YCoC in P42/mmc by DFT-HSE06 (remark: doubtful) -> volume 15.7 Å³ per atom
N in P63/mmc by BEEF-vdW -> volume 22.0 Å³ per atom
SrSn2Br5Cl in Cm by PET-OMAD-S (machine-learned potential) -> volume 32.5 Å³ per atom
Cd3Mg2STe4 in R3m by DFT-PBEsol -> volume 31.7 Å³ per atom